Calculated properties

We ran PBE+D3(BJ) on the Si_Ga defect in Cu₂InGaSe₄ (No. 82) (1 in 4) (remark: doubtful: it includes the strain energy of another functional's geometry) and found that its substitution energy E_sub is 1.68 eV.

When the Si_Ga defect (site 2 of 2) in In₂Ga₂Se₃Te (No. 156) (1 in 8) is calculated with DFT (LDA) (remark: doubtful: it includes the strain energy of another functional's geometry), the substitution energy E_sub is 1.44 eV.

We ran DFT (LDA) on the Ge_In defect in Sc₂InN₃ (No. 164) (under +3% of biaxial strain in the (0001) plane ({111} on the underlying cubic axes), 1 in 4) and found that its substitution energy E_sub is 1.32 eV.

We ran PET-OMAD-S (machine-learned potential) on the Pb_Al defect in Ga₃AlP₃As (No. 38) (1 in 4) and found that its substitution energy E_sub is 2.00 eV.

When S substituting for Br in rock-salt NaBr (Fm-3m) (1 in 16) is calculated with PET-OMat-S (machine-learned potential), the substitution energy E_sub is 2.61 eV.

We ran MACE-MPA-0+D3(BJ) (machine-learned potential) on the Sb_Se defect in W₂S₃Se (No. 164) (1 in 6) and found that its substitution energy E_sub is 1.59 eV.

When the Pt_Cu defect (4-fold site) in Cu₄SnAs₁₀ (No. 160) (1 in 8) is calculated with PET-OMAD-S (machine-learned potential), the substitution energy E_sub is 0.22 eV.

When the Ni_Co defect in RhCo (No. 166) (1 in 16) is calculated with PET-OMat-S (machine-learned potential), the substitution energy E_sub is -0.08 eV.

When the La_Sr defect in SrGaGeH (No. 156) (1 in 9) is calculated with DFT-PBEsol, the substitution energy E_sub is -0.22 eV.

We ran DFT-r2SCAN on S substituting for N (next to 2 In and 4 Sc) in ScInN2 (P4/mmm) (1 in 16) and found that its substitution energy E_sub is 1.12 eV.

When the Cl_Se defect (site 2 of 7) in TiPt₃SSe₇ (No. 6) (1 in 14) is calculated with SevenNet-l3i5 (machine-learned potential) (remark: doubtful: it includes the strain energy of another functional's geometry), the substitution energy E_sub is 0.26 eV.

We ran DFT (LDA) on the C_N defect (next to 1 Al and 3 In) in InAlN₂ (No. 160) (1 in 14) (remark: doubtful: it includes the strain energy of another functional's geometry) and found that its substitution energy E_sub is 4.25 eV.

When the Bi_Ge defect (next to 4 Ge) in Ge₂Si₃ (No. 12) (1 in 12) is calculated with r2SCAN+rVV10 (remark: doubtful: it includes the strain energy of another functional's geometry), the substitution energy E_sub is 1.78 eV.

We ran DFT-PBE on the Ge_In defect (site 2 of 2) in In₂GaP₃ (No. 156) (1 in 8) and found that its substitution energy E_sub is 0.94 eV.

When the I_S defect in WMoSTe₃ (No. 156) (1 in 4) is calculated with PET-OMat-S (machine-learned potential) (remark: doubtful: it includes the strain energy of another functional's geometry), the substitution energy E_sub is 1.07 eV.

When the P_Ge defect (site 9 of 15) in SnGe₁₅ (No. 8) (1 in 30) is calculated with DFT-PBE, the substitution energy E_sub is 0.42 eV.

When the La_Y defect in YAg₂ (No. 139) (1 in 9) is calculated with PET-OMat-S (machine-learned potential), the substitution energy E_sub is 0.42 eV.

When the Nb_Ta defect in TiTaC₂ (No. 166) (1 in 7) is calculated with DFT-PBEsol, the substitution energy E_sub is 0.18 eV.

We ran DFT-PBEsol on the Sb_Se defect in Cd₄S₂TeSe (No. 25) (1 in 4) and found that its substitution energy E_sub is 2.16 eV.

We ran rVV10 on the N_C defect (site 2 of 2) in carbon (No. 166) (1 in 64) (remark: doubtful) and found that its substitution energy E_sub is 0.93 eV.

When the Ni_In defect in ZnInAlO₄ (No. 74) (1 in 4) is calculated with DFT-r2SCAN, the substitution energy E_sub is 1.40 eV.

We ran DFT-r2SCAN on the Ta_V defect in cubic Laves phase HfV₂ (1 in 16) and found that its substitution energy E_sub is -0.27 eV.

When the Sc_Hf defect in HZO (No. 115) (1 in 4) is calculated with DFT-PBEsol (remark: doubtful), the substitution energy E_sub is 2.98 eV.

When the I_S defect (site 2 of 2) in Hf₂SSeTe₂ (No. 8) (1 in 4) is calculated with SevenNet-0 (machine-learned potential) (remark: doubtful: it includes the strain energy of another functional's geometry), the substitution energy E_sub is 0.75 eV.